Calculated properties

Within r2SCAN meta-GGA, cubic TlLu [Pm-3m] is found to have a magnetization M of 0.0 μB per atom.
tetragonal ThYS<sub>2</sub> [P4/mmm] was studied in r2SCAN meta-GGA, where its ρ<sub>calc</sub> equals 7.13 g cm⁻³, its energy relative to competing phases equals 36 meV per atom, its cohesive energy per atom equals 6.11 eV per atom and its DOS at E<sub>F</sub> equals 0.56 per eV per atom.
Within r2SCAN meta-GGA, Hf3Nb4Pt [P4/mmm] is found to have a V/N of 19 Å3/atom.
monoclinic calcium pyroniobate (Ca<sub>2</sub>Nb<sub>2</sub>O<sub>7</sub>) [P2<sub>1</sub>] was studied in at 0 K, r2SCAN+rVV10, where its largest clamped electro-optic coefficient equals 16.12 pm/V, its clamped Pockels figure of merit n³r maximised over direction equals 156.7 pm/V and its highest ratio of constant-strain n³r to relative permittivity along the field equals 4.99 pm/V.